DFT results

Formula; Symmetry; System; Theory; Surface energy per unit area [J/m²]
La₄ThBi₅(310) surface; I4/m; -; r2SCAN+rVV10; 0.68
A15 V3Ge; Pm-3n; (310) surface; DFT (r2SCAN); 2.36
Ru₄Rh₅(411) surface; I4/mmm; -; DFT (r2SCAN); 2.78
CaLa₂Cu₆(11-21) surface; P6/mmm; -; DFT (r2SCAN); 0.93